Computed values

r2SCAN+rVV10 run on M-phase (P21/c) Hf0.5Zr0.5O2 (001) film with 6 layers of metal ions and vacuum on both sides, Hf/Zr/Hf/Zr plane sequence, 1 O replaced per side per 27 Å² cell, with 2 Cl for every O removed (remark: not checked against measurements) finished: ⟨dM–O⟩ for μ_4-O at the lower-E_vac surface = 2.19 Å, average Bader charge QB of oxygen with 4 neighbouring cations at the face where the vacuum level is lower = -1.34 e